| Compound | Symmetry | Case | Method | Remark | Result |
|---|---|---|---|---|---|
| gas-phase dissociative electron attachment e⁻ + HfCp(NMe2)3 → Hf(NMe2)3⁻ + Cp | - | - | r2SCAN-D4//ωB97X-D3(BJ) | not checked against measurements | thermodynamic threshold energy at 0 K 4.04 eV |
| bare silicon (001) wafer surface, 2×1 reconstructed | - | reaction Si2H6(g) → Si2H5* + H* (dissociative adsorption; Si2H5 goes to the Ge atom and H to the Si atom) at the two atoms of one dimer (bare Si and bare Ge), 2.36 nm² cell | r2SCAN+rVV10 | - | Si-Ge bond length of the newly formed bond in the product 2.38 Å; H-Si bond length of the newly formed bond in the product 1.49 Å |
| methylated amorphous SiO2 (a model of SiOCH), with 2.8 Si-CH3 and 1.4 OH per nm² | - | TiBr4 adsorbed, 1.45 nm² cell | optB88-vdW//r2SCAN+rVV10 | not checked against measurements; one patch of a glass that a learned potential made; the slab may have a lower form | adsorption energy for molecular (undissociated) adsorption, negative if favorable -0.64 eV |
| monoclinic zirconia | - | Tc<sub>Zr</sub> defect, in its lowest form at each charge | DD-r2SCAN | the supercell may bias an open shell's anisotropy; not checked against measurements | biaxial strain coefficient of the formation energy ((001) plane, tensile strain positive) in charge state +1, Fermi energy at the valence-band maximum 125 meV/%; strain coefficient of the formation energy for uniaxial stress along [100], tension positive, charge state q = +1, E<sub>F</sub> = VBM 65 meV/% |
| unsupported 3-cation-layer slab model of the rutile (P42/mnm) TiO<sub>2</sub> (100) surface | - | bare | PBEsol on r2SCAN+rVV10 geometries | not checked against measurements | surface energy per unit area (mean of both faces) 0.93 J/m²; magnitude of the vacuum-level offset between the two faces 0.00 eV |
| hafnium silicate | I4<sub>1</sub>/amd, #141 | Va<sub>Hf</sub>-Va<sub>O</sub> associate, charge -3, spin 1/2, about Cs symmetry, nucleus: O with 1 Si at 1.63 Å and 2 Hf at 2.12 to 2.26 Å, 1.63 Å from the atom with the most spin, mean of 2 alike | DD-PBE0 on HSE06 geometries | - | isotropic part of the ¹⁷O hyperfine tensor -38.7 MHz; anisotropic part b of the ¹⁷O hyperfine interaction (A∥ = a<sub>iso</sub> + 2b) -9.88 MHz; quadrupolar coupling constant χ of oxygen-17 -3.00 MHz; Voronoi atomic spin population ρ 0.058 electrons |
| the gas-phase dissociative ionization e⁻ + SnMe2(vinyl) → SnMe2⁺ + C2H3 + 2 e⁻ | - | - | PBE0-D3(BJ)//ωB97X-D3(BJ) | not checked against measurements | thermodynamic threshold energy at 0 K 9.60 eV |
| gas-phase oxygen transfer Rh(acac)(CO) + N2O → RhO(acac)(CO) + N2 | - | acac: acetylacetonate | ωB97M-V//ωB97X-D3(BJ) | this method missed its lab check on activation energies; spin-contaminated | enthalpic barrier at 298 K from infinitely separated reactants along the singlet reaction path 53.9 kJ mol⁻¹ |
| gas-phase reaction GaH3(thf) → GaH3 + THF | - | thf: tetrahydrofuran | a collision-limit estimate on CCSD(T)//PBE0-D3(BJ) | not checked against measurements | log₁₀ of the upper-bound high-pressure-limit rate coefficient in s⁻¹ at 200 °C 8.6; log₁₀ of the upper-bound high-pressure-limit rate coefficient in s⁻¹ at 300 °C 10.0; log₁₀ of the upper-bound high-pressure-limit rate coefficient in s⁻¹ at 400 °C 11.0 |
| dicobalt hexacarbonyl tert-butylacetylene adsorbed on amorphous HfO2 with 6.7 OH per nm² | - | coverage 0.42 per nm², intact | rev-vdW-DF2//r2SCAN+rVV10 | not checked against measurements; one small patch, and a learned potential made the glass | electronic adsorption energy ΔE<sub>ads</sub>, exothermic negative -0.93 eV |
| Ge<sub>4</sub>Se<sub>3</sub>S | P-1, #2 | As<sub>i</sub> defect, an ordered alloy | r2SCAN+rVV10 | - | Q<sub>Bader</sub>(As), q = +3 0.60 e; Q<sub>Bader</sub>(As), q = +1 -0.08 e; Q<sub>Bader</sub>(As), q = -1 -0.11 e |
| α-gallium oxide | - | Mg<sub>i</sub> defect | DD-RSH-CAM | - | nearest-neighbour Mg–O distance, charge state +2 2.00 Å |
| gaseous AlH⁻ | - | doublet, anion of: aluminium monohydride | ωB97X-D3(BJ) | more diffuse functions might bind the anion more | net Hirshfeld charge on the Al atom -0.71 e; net Hirshfeld charge on the H atom -0.29 e; Hirshfeld ρ<sub>s</sub>(Al) 0.96; Hirshfeld ρ<sub>s</sub>(H) 0.04 |
| fcc Ir | Fm-3m | Mn on Ir's site | r2SCAN meta-GGA | the same calculation in PBEsol missed its lab check | relaxation volume -0.9 Å³; strain derivative of the formation energy under tensile biaxial strain in the (111) plane 31 meV/%; strain derivative of the defect formation energy under uniaxial tension along [100] 9 meV/% |
| gas-phase dissociative ionization e⁻ + SbH2Me → SbH2⁺ + CH3 + 2 e⁻ | - | - | ωB97M-V//ωB97X-D3(BJ) | not checked against measurements | thermodynamic threshold energy at 0 K 11.02 eV |
| elementary step CHCHCHCHCC* + * → CHCCHCHCC* + H* on Mo(110) | - | - | harmonic transition-state theory on optB88-vdW//rev-vdW-DF2 | the same calculation in rev-vdW-DF2 missed its lab check on barriers | log10 of the forward rate coefficient in s⁻¹ at 200 °C 11.0; log10 of the forward rate coefficient in s⁻¹ at 300 °C 11.4; log10 of the forward rate coefficient in s⁻¹ at 400 °C 11.7; log10(k<sub>rev</sub>/s⁻¹) at 300 °C, per site at unit coverages 2.4 |
| amorphous Al<sub>2</sub>O<sub>3</sub> film surface with an areal OH density of 7.2/nm² | - | reaction C2H5* + H2 → C2H6 + H* at a full inhibitor layer of iodoethane (bound by EtI + H* → C2H5* + HI; 4.5 per nm²), 1.11 nm² cell, gas at 10 Pa | transition-state theory on r2SCAN+rVV10 | this method missed its lab check on layers' densities and losses; one patch of a glass that a learned potential made; the slab has a lower form; with estimated vibrations | log₁₀ of the net reaction rate per surface site (s⁻¹) at 150 °C, side reactions ignored -41.0; log₁₀ of the net reaction rate per surface site (s⁻¹) at 250 °C, side reactions ignored -32.8; log₁₀ of the net reaction rate per surface site (s⁻¹) at 350 °C, side reactions ignored -27.2; log₁₀ of the net reaction rate per surface site (s⁻¹) at 450 °C, side reactions ignored -23.2 |
| borophosphosilicate glass (Si<sub>28</sub>B<sub>6</sub>P<sub>4</sub>O<sub>75</sub>, B:P:Si = 3:2:14) | - | one H2 molecule, at one cell's bottleneck, in a ring of 5 Si, 1 B, 1 P and 7 O atoms, centred 2.27 Å from the nearest atom of the undisturbed glass, closest contact H to O 2.39 Å | r2SCAN+rVV10 | the glass is a bond-switching model; one of the path's saddles is unconfirmed, so the barrier may be too low | hopping distance for the barrier crossing 6.1 Å; maximum net displacement of a glass atom in the jump over the barrier 0.0 Å; activation energy for that single hop out of the shallower well (coarser computational settings) 0.28 eV; saddle-point energy of that single hop relative to its lower-energy endpoint (lower-precision settings) 0.29 eV |
| the reaction Ni(PF3)2* → Ni(PF3)* + PF3* on Ni/Si-terminated NiSi(111) | - | - | rev-vdW-DF2 | this method puts whole depositions too far uphill | surface reaction energy ΔE, each adsorbate in its own cell -0.47 eV |
| W at the coincidence interface of Mo(110) with Ta-terminated WC-type TaN(0001) | - | one solute atom per 1.05 nm², matched at 15:14 surface cells, rotated by 0.4°, TaN strained by 1.4% and -0.7% | RPBE | the same calculation in r2SCAN missed its lab check; an idealized interface, with no sites tried inside the TaN | Rice-Wang ΔW<sub>sep</sub> per solute, solute retained on the cleaved Mo surface (< 0 embrittling) 0.02 eV |
| gaseous TiBr4 | - | name: titanium tetrabromide | ωB97M-V//ωB97X-D3(BJ) | - | Br(4p) character of the hole left by vertical ionisation 100 %; root-mean-square radius of the orbital emptied on vertical ionisation 2.5 Å |
| scandium trialuminide | Pm-3m, #221 | Fe<sub>Al</sub> defect | RPBE on r2SCAN geometries | not checked against measurements | defect formation energy of dissolved Fe, chemical potentials fixed by bulk Fe and bulk Al 0.32 eV |
| gaseous bis(diethylamino)silane (SiH2(NEt2)2) | - | Si atom (bonded to 2 H and 2 N), isolated molecule | r2SCAN+rVV10 | - | Si–H bond length 1.49 Å; Si–N bond length 1.71 Å |
| silicon | - | Ag<sub>Si</sub> defect, charge 0, spin 1/2, about Cs symmetry, nucleus: Si with 3 Si at 2.32 to 2.34 Å and 1 Ag at 2.45 Å, 4.0 Å from the atom with the most spin | DD-PBE0 on HSE06 geometries | not the lowest state that a search found; not HSE06's ground state; may be spin-contaminated; sensitive to the k-mesh; rough, as it's sensitive to the k-mesh; the isotropic part lacks core polarization | ²⁹Si a<sub>iso</sub> -83.8 MHz; axial component b of the ²⁹Si hyperfine tensor (A∥ = a + 2b) -24.5 MHz |
| neutral H atom interacting with a neutral Ca atom in vacuum | - | lowest electronic state found, the interaction energy over the bare nuclei's repulsion | scalar-relativistic r2SCAN | not checked against measurements | screening function Φ(R = 0.05 Å) 0.715; screening function Φ(R = 0.07 Å) 0.641; screening function Φ(R = 0.1 Å) 0.549; screening function Φ(R = 0.125 Å) 0.486; screening function Φ(R = 0.15 Å) 0.436; screening function Φ(R = 0.2 Å) 0.361 |
| heavily silicon-doped InAs (F-43m, 1.1×10²¹ dopant atoms/cm³ on 6.25% of the arsenic sites) | - | periodic array of neutral dopants, at the undoped r2SCAN+rVV10 lattice, no spin-orbit coupling | TASK on r2SCAN geometries | not checked against measurements | E<sub>V</sub> − E<sub>F</sub> (undoped host with the same number of holes in jellium) 0.290 eV |
| indium gallium zinc oxide | R3m, #160 | vacancy on O's site, ordered model, (1 Zn + 3 In)-coordinated O site, charge +2, no free-carrier scattering, 1e20 defects/cm³, 300 K, relaxation-time approximation | r2SCAN + T-matrix and Boltzmann transport | this method missed its lab check on dopants that give free carriers; the defect's scattering is probably a little low; the real, disordered material conducts heat much less well; a lower structure may have been missed; this charge state may not be the stable one | vibrational frequency below which modes carry 50% of the phonon heat flux 1.4 THz; Λ<sub>ph</sub> at 50% cumulative κ<sub>ph</sub> 220 nm |
| the reaction WCl5(g) + 9/2 SiH3CH3(g) → WSi2(s) + 5/2 SiCl2(g) + 27/4 H2(g) + 9/2 CH3(g) | - | - | RPBE//rev-vdW-DF2 | this method missed its lab check, putting depositions too far uphill | electronic energy change of the reaction, ΔE 8.62 eV; free energy of reaction, ΔG<sub>r</sub>, at 200 °C and a partial pressure of 1 bar for each gas 2.75 eV; free energy of reaction, ΔG<sub>r</sub>, at 300 °C and a partial pressure of 1 bar for each gas 1.70 eV; free energy of reaction, ΔG<sub>r</sub>, at 400 °C and a partial pressure of 1 bar for each gas 0.64 eV |
| short-circuited SrRuO<sub>3</sub>/BaTiO<sub>3</sub>/SrRuO<sub>3</sub> (001) capacitor with a tetragonal P4mm film and SrO-terminated electrodes | - | 25 cation planes thick, ending in TiO2, cubic perovskite SrRuO3 strained to fit the film, abrupt single-domain model, planes counted from the interface that the polarization points away from | r2SCAN+rVV10 | not checked against measurements | out-of-plane polar displacement of cations relative to anions in cation layer 1 0.11 Å; out-of-plane polar displacement of cations relative to anions in cation layer 2 0.10 Å; out-of-plane polar displacement of cations relative to anions in cation layer 3 0.11 Å; out-of-plane polar displacement of cations relative to anions in cation layer 4 0.09 Å; out-of-plane polar displacement of cations relative to anions in cation layer 5 0.11 Å; out-of-plane polar displacement of cations relative to anions in cation layer 6 0.09 Å |
| gaseous InMe(AsH3) | - | name: (arsine)(methyl)indium | binary-encounter-Bethe (BEB) theory on Hartree-Fock orbitals with an ωB97M-V threshold | not checked against measurements | peak electron-impact TICS 13.1 Å²; electron ionization (EI) cross-section peak energy 62 eV |
| amorphous Si3N4 with 4.3 NH2 and 4.3 NH per nm² | - | reaction Mo(CO)6 → Mo(CO)5* + CO at a full inhibitor layer of hexafluoroacetylacetone (enol) (bound by Hhfac + NH2* → C5HO2F6* + NH3; 1.7 per nm²), less one molecule per cell,, 1.16 nm² cell, gas at 10 Pa | transition-state theory on rev-vdW-DF2//r2SCAN+rVV10 | not checked against measurements; its edge-sharing tetrahedra may be unusually reactive; one patch of a glass that a learned potential made; the slab has a lower form; with estimated vibrations | lg(k/s⁻¹) for the reaction starting from the adsorbed state, 250 °C -3.4 |
| gas-phase reaction SbCl2 → SbCl + Cl | - | - | PBE0-D3(BJ) | - | initial-state Sb-Cl bond length for the ligand that is lost 2.337 Å; Wiberg-Mayer bond order to the leaving group (total) 0.94; relaxed force constant of the bond that breaks 220 N/m; Bader charge of the leaving ligand in the reactant -0.54 e; D<sub>e</sub> (frozen fragment geometries) 326 kJ mol⁻¹ |